Calculated properties

| crystal | system | theory | remark | energy relative to the bulk β (C2/m) phase and free H2O at 0 K [meV per cation] |
|---|---|---|---|---|
| (2̄01)-oriented freestanding β-Ga₂O₃ (C2/m) film 6 cation layers thick | Miller indices referred to a 12.2 × 3.0 × 5.8 Å cell, 2×1 surface cell, 2 H₂O adsorbed per 45 Å² cell on each surface | LDA on r2SCAN+rVV10 geometries | not checked against measurements | -20.1 |